DFT results

At the r2SCAN with HSE06 band edges level, a NiSi contact on InAs (001) (remark: this method failed a lab check: a barrier's change between two contacts on one III–V crystal; this method failed a lab check: a barrier's change between two nitrides or other such compounds on Si or Ge) shows an electron barrier of -0.348 eV and a hole barrier of 0.598 eV.
According to r2SCAN+rVV10 with HSE06 band edges, Fm-3m Al(111) on R3m ZrCl2(0001) (remark: this method failed a lab check: a barrier's change between two metals on one substrate) has an electron barrier of 0.956 eV and a hole barrier of 0.413 eV.
According to r2SCAN+rVV10 with HSE06 band edges, Fd3̄m Ge (100) with a P6/mmm LaZn₅ (0001) overlayer, lattice match 4 (remark: this method failed a lab check: a barrier's change between two metals on one substrate) has an electron barrier of 0.620 eV and a hole barrier of 0.0506 eV.
According to r2SCAN+rVV10 with HSE06 band edges, monolayer Sb₂Te₃/NbS₂ (remark: this method failed a lab check: a barrier's change between two contacts, against spectra) has an electron barrier of 0.572 eV and a hole barrier of 0.162 eV.
At the r2SCAN+rVV10 with HSE06 band edges level, Pmn21 WTe2(001) on Fm-3m MgO(100) (remark: this method failed a lab check: a barrier's change between two metals on one substrate) shows an electron barrier of 4.84 eV and a hole barrier of 1.85 eV.
According to r2SCAN with HSE06 band edges, a Mo contact on AlSb (110) (remark: this method failed a lab check: a barrier's change between two contacts on one III–V crystal; this method failed a lab check: a barrier's change between two nitrides or other such compounds on Si or Ge) has an electron barrier of 0.748 eV and a hole barrier of 0.823 eV.
At the r2SCAN with HSE06 band edges level, Y5Ge3 on Si(111) shows an electron barrier of 0.335 eV and a hole barrier of 0.784 eV.
At the r2SCAN+rVV10 with HSE06 band edges level, monolayer SnSe/NbSe₂ (remark: this method failed a lab check: a barrier's change between two contacts, against spectra) shows an electron barrier of 1.57 eV and a hole barrier of -0.0216 eV.
According to r2SCAN+rVV10 with HSE06 band edges, monolayer GeSe on Ru(0001) (remark: the sheet didn't stay whole; this method failed a lab check: a barrier's change between two contacts, against spectra) has an electron barrier of 0.877 eV and a hole barrier of 0.993 eV.
At the r2SCAN with HSE06 band edges level, a RuAl contact on Si (001) (remark: this method failed a lab check: a barrier's change between two nitrides or other such compounds on Si or Ge) shows an electron barrier of 0.649 eV and a hole barrier of 0.470 eV.
At the r2SCAN+rVV10 with HSE06 band edges level, Fm3̄m SrO (100) with a Pm3̄m TiRe (110) overlayer (remark: this method failed a lab check: a barrier's change between two metals on one substrate) shows an electron barrier of 1.20 eV and a hole barrier of 3.57 eV.
According to r2SCAN+rVV10 with HSE06 band edges, Fm3̄m Rb₂O (100) with a P4₁2₁2 Ti₅Si₄ (001) overlayer (remark: this method failed a lab check: a barrier's change between two metals on one substrate) has an electron barrier of 0.900 eV and a hole barrier of 1.85 eV.
According to r2SCAN+rVV10 with HSE06 band edges, Cr(110) on CaZrO3(001) (orthorhombic perovskite structure) has an electron barrier of 0.901 eV.
According to r2SCAN with HSE06 band edges, a Pd contact on GaP (001) (remark: this method failed a lab check: a barrier's change between two contacts on one III–V crystal; this method failed a lab check: a barrier's change between two nitrides or other such compounds on Si or Ge) has an electron barrier of 1.33 eV and a hole barrier of 0.906 eV. When Pd on GaP is measured, the Schottky barrier for electrons is 1.33 eV (single crystal, (100) face, 3.8e+17 carriers per cm³, 300 K, 20-45 A Pd interlayer under Au, chemically deposited, photoelectric threshold).
According to r2SCAN+rVV10 with HSE06 band edges, Os (0001)/polar orthorhombic hafnia-type HfO₂ (210) has an electron barrier of 2.88 eV.
At the r2SCAN+rVV10 with HSE06 band edges level, R3̄m B (011̄2) with a Fm3̄m Co (100) overlayer, lattice match 2 (remark: this method failed a lab check: a barrier's change between two metals on one substrate) shows an electron barrier of 1.20 eV and a hole barrier of 0.855 eV.
According to r2SCAN+rVV10 with HSE06 band edges, F4̄3m ZnS (111)A with a Fm3̄m YH₂ (111) overlayer, lattice match 2 (remark: this method failed a lab check: a barrier's change between two metals on one substrate) has an electron barrier of 1.47 eV and a hole barrier of 1.94 eV.
At the r2SCAN with HSE06 band edges level, Ir on Ga2AsP(110) (remark: this method failed a lab check: a barrier's change between two contacts on one III–V crystal; this method failed a lab check: a barrier's change between two nitrides or other such compounds on Si or Ge) shows an electron barrier of 1.19 eV and a hole barrier of 0.613 eV.
At the r2SCAN+rVV10 with HSE06 band edges level, P3̄1m SrSb₂O₆ (101̄1) with a P6₃/mcm Ta₅N₆ (101̄2) overlayer (remark: this method failed a lab check: a barrier's change between two metals on one substrate) shows an electron barrier of 0.297 eV and a hole barrier of 4.56 eV.
At the r2SCAN+rVV10 with HSE06 band edges level, P6₃mc AlN (0001)B with a P2₁3 CoSi (111) overlayer, lattice match 2 (remark: this method failed a lab check: a barrier's change between two metals on one substrate) shows an electron barrier of 2.66 eV and a hole barrier of 2.98 eV.
At the r2SCAN+rVV10 with HSE06 band edges level, R3̄m B₆O (0001) with a Fm3̄m Ac (111) overlayer (remark: this method failed a lab check: a barrier's change between two metals on one substrate) shows an electron barrier of 0.299 eV and a hole barrier of 2.50 eV.
According to r2SCAN+rVV10 with HSE06 band edges, F4̄3m CdS (100) with a Pm3̄m PrCd (100) overlayer (remark: this method failed a lab check: a barrier's change between two metals on one substrate; 4f levels left out) has an electron barrier of 0.00178 eV and a hole barrier of 2.11 eV.
According to r2SCAN+rVV10 with HSE06 band edges, R-3m PdCoO2(01-12) on P63mc InN(11-20) (remark: this method failed a lab check: a barrier's change between two metals on one substrate) has an electron barrier of -0.654 eV and a hole barrier of 1.34 eV.
At the r2SCAN+rVV10 with HSE06 band edges level, P4₂/mnm ZnF₂ (101) with a Pm3̄m NdCd (111) overlayer, lattice match 2 (remark: this method failed a lab check: a barrier's change between two metals on one substrate; 4f levels left out) shows an electron barrier of 0.745 eV and a hole barrier of 5.41 eV.